Computed values

| Compound | Case | Functional | Remark | Initial-state Zn 1s core-level binding energy shift relative to the Zn average in the defect-free film [eV] | Zn 1s BE shift (initial state only, same atom, defective minus pristine) [eV] |
|---|---|---|---|---|---|
| amorphous GaZnO_x (Ga/Zn = 1/5) | Zn atom (bonded to 4 O; 3.25 Å from the defect) at an O vacancy (charge 0; the missing O was bonded to 4 Zn; nearest metals Zn at 1.5 Å, Zn at 1.8 Å, Zn at 1.9 Å, Zn at 2.5 Å and Zn at 3.3 Å) | DFT-r2SCAN | not checked against measurements; a learned potential made the glass; with the core hole its sign may differ | 0.29 | 0.21 |
| amorphous InZnO_x (In/Zn = 1/2) | Zn atom (bonded to 4 O; to 5 O without the defect; 3.29 Å from the defect) at an O vacancy holding two H (charge 0; as two H on metals; the missing O was bonded to 1 In and 3 Zn; nearest metals Zn at 1.9 Å, Zn at 2.0 Å, In at 2.1 Å, Zn at 2.7 Å and Zn at 2.9 Å) | DFT-r2SCAN | not checked against measurements; a learned potential made the glass; with the core hole its sign may differ | 0.06 | -0.02 |
| amorphous GaZnO_x (Ga/Zn = 1/1) | Zn atom (bonded to 4 O; 3.33 Å from the defect) at interstitial H (charge -1; as a hydroxyl; nearest metals Zn at 2.4 Å, Ga at 2.4 Å, Zn at 2.4 Å, Zn at 2.6 Å and Ga at 3.2 Å) | DFT-r2SCAN | not checked against measurements; a learned potential made the glass; metals trap two of the electrons; includes a lasting rearrangement of the glass; without the cell's charged background, about 0.2 eV higher per unit of positive charge; with the core hole its sign may differ | 0.28 | -0.20 |
| amorphous In-Ga-Zn-O (In:Ga:Zn = 1:2:1) | Zn atom (bonded to 4 O; 3.20 Å from the defect) at interstitial H (charge -1; as a hydroxyl; nearest metals Zn at 2.2 Å, Ga at 2.2 Å, In at 2.7 Å, Zn at 2.8 Å and Ga at 3.1 Å) | DFT-r2SCAN | not checked against measurements; a learned potential made the glass; metals trap two of the electrons, and in HSE06 such forms are almost never as stable as charge +1; without the cell's charged background, about 0.2 eV higher per unit of positive charge; with the core hole its sign may differ | 0.19 | -0.03 |